## tetragonal EuCo9Si2 [I4_1/amd]
PBE+U results
formation energy per atom: -0.19 eV per atom

## W2Mo2S7Se [Pm], -0.5% biaxial strain in the (001) plane
PBE+D3(BJ) results
remark: doubtful: the k-points may have missed a band edge, or a crossing of bands
average electron effective mass: 0.58 m_0

## trigonal Ba3CaMn4O12 [P-3m1]
HSE06 results
remark: not the ground state
magnetic moment: 0.60 μ_B/atom

## tetragonal CeCo2SnGe [I4mm]
PBE results
magnetic moment: 0.25 μ_B/atom